[DFT-PBEsol] CaLiGa3 (space group I-4m2), -1.5% [100] uniaxial strain: density of states within about 0.2 eV of the Fermi energy = 0.364 states/eV per atom, strain energy = 1.033 meV/atom, uniaxial stress σ (positive in tension) = -1.117 GPa
[BLYP] Sc3Zn4 (space group I4/mmm): density of states within about 0.2 eV of the Fermi energy = 0.896 states/eV per atom
[DFT (LDA)] Re3S4Te2 (space group P3m1): density of states within about 0.2 eV of the Fermi energy = 0.789 states/eV per atom
[SCAN] WGe2 (space group P6222): density of states within about 0.2 eV of the Fermi energy = 0.175 states/eV per atom
[BLYP] TaZn (space group P4/nmm): density of states within about 0.2 eV of the Fermi energy = 0.898 states/eV per atom, avg. Fermi velocity vF = 4.113 10⁵ m/s
[TASK] Au6In (space group R-3): density of states within about 0.2 eV of the Fermi energy = 0.283 states/eV per atom
[OFR2] BaPb2 (space group P6/mmm): density of states within about 0.2 eV of the Fermi energy = 0.611 states/eV per atom, avg. Fermi velocity vF = 5.736 10⁵ m/s
[SG4] YO3 (space group Cmcm): density of states within about 0.2 eV of the Fermi energy = 0.159 states/eV per atom
[DFT (LDA)] Ca2Pd3AgGa4 (space group P-4m2): density of states within about 0.2 eV of the Fermi energy = 0.520 states/eV per atom
[rev-vdW-DF2] TiV2S6 (space group P-31m): density of states within about 0.2 eV of the Fermi energy = 0.598 states/eV per atom, spin polarization near the Fermi level = 14.51 %, highest spin magnetic moment among all atomic sites = 0.513 μ_B
[DFT-r2SCAN] B20 PtAl (space group P2_13): density of states within about 0.2 eV of the Fermi energy = 0.199 states/eV per atom, G_VRH = 83.35 GPa, E_Hill = 220.1 GPa, elastic modulus C11 = 321.5 GPa, elastic modulus C12 = 145.2 GPa, elastic modulus C44 = 80.27 GPa
[MS-B86bl] ordered GaAs0.8Sb0.2 (space group R-3m), cell parameters taken from In5As4Sb (remark: doubtful): density of states within about 0.2 eV of the Fermi energy = 0.426 states/eV per atom
[DFT-PBEsol] LaZnAl (space group P6_3mc), +3.38% shear deformation between [11-20] and [1-100] (remark: doubtful: the average over energy may be far from the value at the Fermi level itself, and can even change the other way): density of states within about 0.2 eV of the Fermi energy = 0.266 states/eV per atom
[r²SCAN+D3(BJ)] CuSF (space group C2/m) (remark: doubtful): density of states within about 0.2 eV of the Fermi energy = 0.439 states/eV per atom
[DFT-r2SCAN] Ir2CoNiAl4 (space group P4mm): density of states within about 0.2 eV of the Fermi energy = 0.250 states/eV per atom, spin polarization near the Fermi level = 22.10 %, G_VRH = 122.0 GPa, E_Hill = 306.1 GPa, elastic modulus C11 = 358.3 GPa, elastic modulus C12 = 137.1 GPa
[vdW-DF-cx] PtPd3Ni4 (space group I4/mmm): density of states within about 0.2 eV of the Fermi energy = 1.572 states/eV per atom, spin polarization near the Fermi level = -70.29 %, highest spin magnetic moment among all atomic sites = 0.762 μ_B
[DFT-r2SCAN] MgCrCl6 (space group R-3): density of states within about 0.2 eV of the Fermi energy = 0.474 states/eV per atom, spin polarization near the Fermi level = 99.24 %, highest spin magnetic moment among all atomic sites = 2.363 μ_B
[DFT (LDA)] VCrPt6 (space group P4/mmm), (001) plane strained biaxially by +1.5%: density of states within about 0.2 eV of the Fermi energy = 1.026 states/eV per atom, spin polarization near the Fermi level = 56.38 %, highest spin magnetic moment among all atomic sites = 2.933 μ_B
[DFT-r2SCAN] Cu3Te2 (space group Cmcm), cell parameters taken from Pd3Te2: density of states within about 0.2 eV of the Fermi energy = 0.536 states/eV per atom
[SCAN] RuGe2 (space group P4/mmm), cell parameters taken from RuSi2: density of states within about 0.2 eV of the Fermi energy = 0.262 states/eV per atom
[WC] MnPt2Al (space group Cmmm) (remark: not the ground state): density of states within about 0.2 eV of the Fermi energy = 0.429 states/eV per atom, avg. Fermi velocity vF = 4.452 10⁵ m/s, spin polarization near the Fermi level = -13.84 %, highest spin magnetic moment among all atomic sites = 3.560 μ_B
[PBEsol+SOC] CrIr2Zn (space group P4/mmm): density of states within about 0.2 eV of the Fermi energy = 0.709 states/eV per atom
[PBEsol+SOC] Mg2Sc2Mn (space group I4/mmm): density of states within about 0.2 eV of the Fermi energy = 0.822 states/eV per atom, highest spin magnetic moment among all atomic sites = 1.138 μ_B, magnitude of the largest atomic orbital magnetic moment = 0.010 μ_B
[LAK] HfIr5In4 (space group P4/mmm): density of states within about 0.2 eV of the Fermi energy = 0.253 states/eV per atom